{"compound": "SiI2CH3 adsorbed on Si/Ti-terminated Ti5Si3(0001)", "method": "r²SCAN+rVV10//rev-vdW-DF2", "remark": "the same calculation in rev-vdW-DF2 missed its lab check; run without spin, with rev-vdW-DF2's change with spin added; the program warned about an electronic state", "ΔEf [CH4(g)/SiH4(g)/HI(g)/H2(g) reference] [eV]": -4.31}
{"compound": "GeSe glass", "system": "one H2O molecule, at one cell's lowest site, centred 2.92 Å from the nearest atom of the undisturbed glass, closest contact H to Se 2.56 Å", "method": "r²SCAN on r²SCAN+rVV10 geometries", "remark": "not checked against measurements; a learned potential made the glass", "energy of solution from the gas phase (negative if energetically favourable) [eV]": -0.33}